Simulation summary

Crystal & Symmetry & System & Method & Result & measured \\
\hline
monoclinic Fe1 Pb2 Sb1 & P2$_1$/m, No. 11 & - & r2SCAN+rVV10 & cell volume per atom 26.3 Å^3/atom & - \\
β-silicon nitride & - & - & r2SCAN meta-GGA & mass density 3.20 g/cm^3; cohesive energy 6.02 eV per atom & density 3.187 g/cm³ (β, calculated from lattice constants); Si3N4 (hexagonal): cohesive energy 5.93 eV per atom (atomization energy from thermochemical data at 298 K) \\
Ga3Se4 & C2/m & - & r2SCAN+rVV10 & net magnetic moment μ 0.00 μ_B/atom & - \\
cubic Ag1 F3 Ge1 & Pa$\bar{3}$, No. 205 & - & r2SCAN meta-GGA & cell volume per atom 16.4 Å^3/atom & - \\
rhombohedral Be6 C2 Mg1 N2 & R3m, No. 160 & - & r2SCAN meta-GGA & formation energy per atom -0.62 eV per atom & - \\
rhombohedral In1 Sb1 Te3 & R3m, No. 160 & - & r2SCAN+rVV10 & mass density 6.40 g/cm^3; decomposition energy (negative if stable) 15 meV atom⁻¹; cohesive energy 2.85 eV per atom & - \\
SnSi3 & C2 & - & r2SCAN meta-GGA & cell volume per atom 24.0 Å^3/atom & - \\
cubic MnSb$_2$ (manganese diantimonide) & Pa$\bar{3}$, No. 205 & (302) surface & r2SCAN meta-GGA & surface energy per unit area 0.68 J/m^2 & - \\
rhombohedral O18 Ru3 Sr6 Ta1 Ti1 & R3, No. 146 & - & HSE06 hybrid DFT & calculated VBM–CBM gap 1.47 eV & - \\
cubic Co1 N8 Ti7 & Fm$\bar{3}$m, No. 225 & - & r2SCAN meta-GGA & formation energy per atom -1.70 eV per atom & - \\
orthorhombic Cr1 Ni3 O14 Si2 Th8 & Amm2, No. 38 & - & r2SCAN meta-GGA & mass density 9.44 g/cm^3; decomposition energy (negative if stable) 71 meV atom⁻¹; cohesive energy 7.31 eV per atom; DOS at E$_F$ 0.12 per eV per atom & - \\
rhombohedral Ag2 O4 Sc1 Y1 & R$\bar{3}$m, No. 166 & no spin & r2SCAN meta-GGA & formation energy per atom -2.45 eV per atom & - \\